Calculated properties

Within r²SCAN, an In atom (bonded to 4 O and 1 H; to 5 O without the defect; 2.29 Å from the defect) at an O vacancy holding one H (charge +1; as H on metal; the missing O was bonded to 3 In; nearest metals In at 2.0 Å, In at 2.2 Å, In at 2.3 Å, Ga at 3.2 Å and Zn at 3.6 Å) in a-InGaZnO4 (low density, 4.75 g/cc) (remark: not checked against measurements; a learned potential made the glass; without the cell's charged background, about 0.2 eV higher per unit of positive charge; with the core hole its sign may differ) is found to have an initial-state ΔBE(In 1s) vs. the In mean in the defect-free film of 1.00 eV and a ΔEB(In 1s, initial state) with respect to the same site in the defect-free cell of 0.75 eV.